Simulation summary

amorphous SiO2 slab bearing 4.1 OH per square nanometer of surface, gain peak (mostly the Si-O stretch of O bonded to Hf and Si; the lower in wavenumber of 2 such) in the infrared difference spectrum (after less before, reacting groups only, field normal to the surface, 20 cm-1 line width) of the step (O)2HfCl2* + H2O → (O)2HfCl(OH)* + HCl (earlier: HfCl4 binds at O-H and loses Cl as HCl, then the grafted group loses Cl as HCl to another O-H), 1.5 nm² cell
functional: r²SCAN+rVV10
remark: such values missed their lab check in r2SCAN+rVV10; one small patch, and a learned potential made the glass; the product may have lower forms
wave number (harmonic): 1028 1/cm

Si(100)-(2×1), with one H on each dimer atom, band of the C-H stretch of CH bonded to two C (4 modes per cell) at the reacting site after the step Si-H* + CoCp2 → Si-C5H5* + CoH(C5H5), 1.2 nm² cell
functional: DFT (PBEsol)
remark: the product may have lower forms
intensity-weighted mean harmonic frequency: 3122 1/cm

β-Si3N4(0001) with surface densities of 6.0 nm⁻² for NH2 and 6.0 nm⁻² for NH, band of the Ru-C stretch of CH bonded to two C and Ru (mixed with the Ru-C stretch of C bonded to three C and Ru; one mode per cell) at the reacting site after the step N-H* + Ru(EtCp)(dmpd) → N-Ru(EtCp)* + Hdmpd (dmpd = 2,4-dimethylpentadienyl), 1.5 nm² cell
functional: rev-vdW-DF2
remark: such values missed their lab check in r2SCAN+rVV10; the product may have lower forms; less sure, as it couples to atoms that were held
wave number (harmonic): 461 1/cm

amorphous InGaZnO4 with 6.9 OH per nm², band of the rock of CH2 bonded to C and N (mixed with the rock of CH3 bonded to C; the higher in wavenumber of 2 such; one mode per cell) at the reacting site before the step O-H* + O-SiH2(NEt2)* → (O)2SiH2* + HNEt2 (earlier: SiH2(NEt2)2 binds at O-H and loses NEt2 as HNEt2), 1.2 nm² cell
functional: DFT (PBEsol)
remark: such values missed their lab check in r2SCAN+rVV10; one small patch, and a learned potential made the glass
wave number (harmonic): 1181 1/cm

wurtzite GaN (space group P63mc, no. 186), nearest-neighbor B_{Ga}–Al_{Ga} pair, charge +1, Cs symmetry, local vibrational mode: the 2nd highest of 10 found about its light atoms
functional: HSE06 at r²SCAN's lattice
remark: further local modes may be missing
wave number within the harmonic approximation: 932 1/cm